| Formula | Case | Functional | Remark | Excess energy of B on a substitutional site over the most favorable B configuration there [eV] | ΔE(B_i) relative to the most stable B state there [eV] |
|---|---|---|---|---|---|
| B diffusing along the Rh(111)/TiN(111) CSL interface (Ti termination) | lattices matched 16:13 by surface cells, in-plane rotation 13.9°, TiN lattice strained to fit by -0.4% and -0.4% | PBEsol | the same calculation in r2SCAN missed its lab check; an idealized interface | 1.02 | 0.00 |
| B diffusion along the coherent interface of Rh(111) with Ru(0001) | 1:1 surface unit cells, twist angle 0°, in-plane strain in Ru of -0.6% and -0.6% | RPBE | the same calculation in r2SCAN missed its lab check; an idealized interface | 1.31 | 0.00 |
| B diffusing along the Σ7 (321) grain boundary with symmetric tilt about [-111] in face-centred cubic Ir | - | r2SCAN | this method missed its lab check | 0.96 | 0.00 |
| B diffusion along the Σ3 (110) twist grain boundary in bcc Mo | - | r2SCAN | this method missed its lab check | 1.03 | 0.00 |
| B migration along the Σ9 (114)[1-10] symmetric tilt GB of bcc W | - | RPBE | the same calculation in r2SCAN missed its lab check | 2.11 | 0.00 |